r²SCAN+rVV10 predicts that an O vacancy near the interface of nitrided SiO2 on the polar faces of 4H-SiC (0.6 Å into the amorphous SiO2 from interface 2, the C face, (000-1), of 4H-SiC against nitrided SiO2, total charge 0, reaction: Si-C + H2 → Si-H + H-C) (remark: one path at one site in one model; may include a change elsewhere in the stack; the reactants have a lower arrangement; not checked against measurements) has a barrier for the forward reaction of 1.97 eV and a ΔE_rxn of -0.37 eV.